Calculated properties

Q: What does r2SCAN give for SrTc2O8 [R-3]?
A: The per-axis rms displacement of Sr atoms from equilibrium at 0 K is 0.045 Å, the per-axis rms displacement of Tc atoms from equilibrium at 0 K is 0.042 Å and the per-axis rms displacement of O atoms from equilibrium at 0 K is 0.072 Å.

Q: What does r2SCAN give for Ca2TiO4 [Pnma]?
A: The per-axis rms displacement of Ca atoms from equilibrium at 0 K is 0.048 Å, the per-axis rms displacement of Ti atoms from equilibrium at 0 K is 0.040 Å and the per-axis rms displacement of O atoms from equilibrium at 0 K is 0.058 Å.

Task: estimate the r2SCAN+U result for MnFeSbO6 [P42nm].
Answer: per-axis rms displacement of Mn atoms from equilibrium at 0 K 0.033 Å, per-axis rms displacement of Fe atoms from equilibrium at 0 K 0.038 Å, per-axis rms displacement of Sb atoms from equilibrium at 0 K 0.028 Å and per-axis rms displacement of O atoms from equilibrium at 0 K 0.052 Å

Task: estimate the r2SCAN+U result for La3VO5(OH)3 [P21/m].
Answer: per-axis rms displacement of La atoms from equilibrium at 0 K 0.033 Å, per-axis rms displacement of V atoms from equilibrium at 0 K 0.038 Å, per-axis rms displacement of O atoms from equilibrium at 0 K 0.063 Å and per-axis rms displacement of H atoms from equilibrium at 0 K 0.156 Å

Task: estimate the r2SCAN result for MgIn2O4 [P4122].
Answer: per-axis rms displacement of Mg atoms from equilibrium at 0 K 0.049 Å, per-axis rms displacement of In atoms from equilibrium at 0 K 0.033 Å and per-axis rms displacement of O atoms from equilibrium at 0 K 0.053 Å

Q: What does r2SCAN give for CuGeON [Pmc21]?
A: The per-axis rms displacement of Cu atoms from equilibrium at 0 K is 0.046 Å, the per-axis rms displacement of Ge atoms from equilibrium at 0 K is 0.035 Å, the per-axis rms displacement of O atoms from equilibrium at 0 K is 0.060 Å and the per-axis rms displacement of N atoms from equilibrium at 0 K is 0.050 Å.

Q: What does r2SCAN+rVV10 give for Ba4ZrAs4 [P42/nmc]?
A: The per-axis rms displacement of Ba atoms from equilibrium at 0 K is 0.044 Å, the per-axis rms displacement of Zr atoms from equilibrium at 0 K is 0.038 Å and the per-axis rms displacement of As atoms from equilibrium at 0 K is 0.048 Å.

Task: estimate the r2SCAN result for purple plague (AuAl2) [Fm-3m].
Answer: per-axis rms displacement of Au atoms from equilibrium at 0 K 0.031 Å and per-axis rms displacement of Al atoms from equilibrium at 0 K 0.052 Å

Task: estimate the r2SCAN result for ZrFeSi [Pnma].
Answer: per-axis rms displacement of Zr atoms from equilibrium at 0 K 0.034 Å, per-axis rms displacement of Fe atoms from equilibrium at 0 K 0.041 Å and per-axis rms displacement of Si atoms from equilibrium at 0 K 0.045 Å

Q: What does r2SCAN+U+rVV10 give for V2O3(OH)2 [C2/m]?
A: The per-axis rms displacement of V atoms from equilibrium at 0 K is 0.042 Å, the per-axis rms displacement of O atoms from equilibrium at 0 K is 0.057 Å and the per-axis rms displacement of H atoms from equilibrium at 0 K is 0.128 Å.

Q: What does r2SCAN+U give for ordered inverse spinel Mg2MnO4?
A: The per-axis rms displacement of Mg atoms from equilibrium at 0 K is 0.048 Å, the per-axis rms displacement of Mn atoms from equilibrium at 0 K is 0.034 Å and the per-axis rms displacement of O atoms from equilibrium at 0 K is 0.051 Å.

Task: estimate the r2SCAN result for Sr6BiAl(BO3)6 [R-3].
Answer: per-axis rms displacement of Sr atoms from equilibrium at 0 K 0.041 Å, per-axis rms displacement of Bi atoms from equilibrium at 0 K 0.031 Å, per-axis rms displacement of Al atoms from equilibrium at 0 K 0.044 Å, per-axis rms displacement of B atoms from equilibrium at 0 K 0.053 Å and per-axis rms displacement of O atoms from equilibrium at 0 K 0.060 Å

Task: estimate the r2SCAN+U result for huntite-type neodymium ferroborate.
Answer: per-axis rms displacement of Nd atoms from equilibrium at 0 K 0.035 Å, per-axis rms displacement of Fe atoms from equilibrium at 0 K 0.039 Å, per-axis rms displacement of B atoms from equilibrium at 0 K 0.051 Å and per-axis rms displacement of O atoms from equilibrium at 0 K 0.057 Å

Task: estimate the r2SCAN result for metavariscite-type InPO4·2H2O.
Answer: per-axis rms displacement of In atoms from equilibrium at 0 K 0.036 Å, per-axis rms displacement of H atoms from equilibrium at 0 K 0.136 Å, per-axis rms displacement of P atoms from equilibrium at 0 K 0.041 Å and per-axis rms displacement of O atoms from equilibrium at 0 K 0.064 Å

Task: estimate the r2SCAN result for RhSbSe [P213].
Answer: per-axis rms displacement of Rh atoms from equilibrium at 0 K 0.032 Å, per-axis rms displacement of Sb atoms from equilibrium at 0 K 0.032 Å and per-axis rms displacement of Se atoms from equilibrium at 0 K 0.036 Å

Q: What does r2SCAN give for BiZrTaO6 [P-31c]?
A: The per-axis rms displacement of Bi atoms from equilibrium at 0 K is 0.036 Å, the per-axis rms displacement of Zr atoms from equilibrium at 0 K is 0.036 Å, the per-axis rms displacement of Ta atoms from equilibrium at 0 K is 0.030 Å and the per-axis rms displacement of O atoms from equilibrium at 0 K is 0.058 Å.

Q: What does r2SCAN+U+rVV10 give for KFeBr3 [Pnma]?
A: The per-axis rms displacement of K atoms from equilibrium at 0 K is 0.067 Å, the per-axis rms displacement of Fe atoms from equilibrium at 0 K is 0.052 Å and the per-axis rms displacement of Br atoms from equilibrium at 0 K is 0.049 Å.

Task: estimate the r2SCAN result for NdAlO3 (neodymium aluminate) [R-3c].
Answer: per-axis rms displacement of Nd atoms from equilibrium at 0 K 0.031 Å, per-axis rms displacement of Al atoms from equilibrium at 0 K 0.040 Å and per-axis rms displacement of O atoms from equilibrium at 0 K 0.054 Å

Task: estimate the r2SCAN+U result for BaFe(SeO4)2 [P-1].
Answer: per-axis rms displacement of Ba atoms from equilibrium at 0 K 0.042 Å, per-axis rms displacement of Fe atoms from equilibrium at 0 K 0.044 Å, per-axis rms displacement of Se atoms from equilibrium at 0 K 0.038 Å and per-axis rms displacement of O atoms from equilibrium at 0 K 0.064 Å

Q: What does r2SCAN give for Y3MnAu5 [R-3]?
A: The per-axis rms displacement of Y atoms from equilibrium at 0 K is 0.042 Å, the per-axis rms displacement of Mn atoms from equilibrium at 0 K is 0.049 Å and the per-axis rms displacement of Au atoms from equilibrium at 0 K is 0.038 Å.

Q: What does r2SCAN give for K2PtH4 [P42/mnm]?
A: The per-axis rms displacement of K atoms from equilibrium at 0 K is 0.066 Å, the per-axis rms displacement of Pt atoms from equilibrium at 0 K is 0.041 Å and the per-axis rms displacement of H atoms from equilibrium at 0 K is 0.150 Å.

Q: What does r2SCAN give for tetragonal Mn3Ge [I4/mmm]?
A: The per-axis rms displacement of Mn atoms from equilibrium at 0 K is 0.041 Å and the per-axis rms displacement of Ge atoms from equilibrium at 0 K is 0.038 Å.

Q: What does r2SCAN give for K2BeO2 [P21/c]?
A: The per-axis rms displacement of K atoms from equilibrium at 0 K is 0.062 Å, the per-axis rms displacement of Be atoms from equilibrium at 0 K is 0.065 Å and the per-axis rms displacement of O atoms from equilibrium at 0 K is 0.072 Å.

Task: estimate the r2SCAN result for scheelite-type lithium scandium tetrafluoride.
Answer: per-axis rms displacement of Li atoms from equilibrium at 0 K 0.082 Å, per-axis rms displacement of Sc atoms from equilibrium at 0 K 0.042 Å and per-axis rms displacement of F atoms from equilibrium at 0 K 0.061 Å

Q: What does r2SCAN give for YOs2Si2 [I4/mmm]?
A: The per-axis rms displacement of Y atoms from equilibrium at 0 K is 0.039 Å, the per-axis rms displacement of Os atoms from equilibrium at 0 K is 0.027 Å and the per-axis rms displacement of Si atoms from equilibrium at 0 K is 0.043 Å.

Q: What does r2SCAN give for CaMgSe2 [P4/mmm]?
A: The per-axis rms displacement of Ca atoms from equilibrium at 0 K is 0.050 Å, the per-axis rms displacement of Mg atoms from equilibrium at 0 K is 0.073 Å and the per-axis rms displacement of Se atoms from equilibrium at 0 K is 0.046 Å.

Task: estimate the r2SCAN result for Al4C2SeS [I-4].
Answer: per-axis rms displacement of Al atoms from equilibrium at 0 K 0.048 Å, per-axis rms displacement of C atoms from equilibrium at 0 K 0.053 Å, per-axis rms displacement of Se atoms from equilibrium at 0 K 0.038 Å and per-axis rms displacement of S atoms from equilibrium at 0 K 0.047 Å

Task: estimate the r2SCAN result for CaNb3O6 [Immm].
Answer: per-axis rms displacement of Ca atoms from equilibrium at 0 K 0.048 Å, per-axis rms displacement of Nb atoms from equilibrium at 0 K 0.031 Å and per-axis rms displacement of O atoms from equilibrium at 0 K 0.054 Å

Q: What does r2SCAN give for YSeF (yttrium fluoroselenide) [P21/m]?
A: The per-axis rms displacement of Y atoms from equilibrium at 0 K is 0.040 Å, the per-axis rms displacement of Se atoms from equilibrium at 0 K is 0.043 Å and the per-axis rms displacement of F atoms from equilibrium at 0 K is 0.067 Å.

Q: What does r2SCAN give for RhNbO4 [P2/c]?
A: The per-axis rms displacement of Rh atoms from equilibrium at 0 K is 0.029 Å, the per-axis rms displacement of Nb atoms from equilibrium at 0 K is 0.033 Å and the per-axis rms displacement of O atoms from equilibrium at 0 K is 0.052 Å.

Task: estimate the r2SCAN result for cubic lutetium oxide.
Answer: per-axis rms displacement of Lu atoms from equilibrium at 0 K 0.028 Å and per-axis rms displacement of O atoms from equilibrium at 0 K 0.053 Å

Task: estimate the r2SCAN+rVV10 result for ordered Ba0.5Sr0.5AgAs [P-3m1].
Answer: per-axis rms displacement of Ba atoms from equilibrium at 0 K 0.039 Å, per-axis rms displacement of Sr atoms from equilibrium at 0 K 0.044 Å, per-axis rms displacement of Ag atoms from equilibrium at 0 K 0.044 Å and per-axis rms displacement of As atoms from equilibrium at 0 K 0.045 Å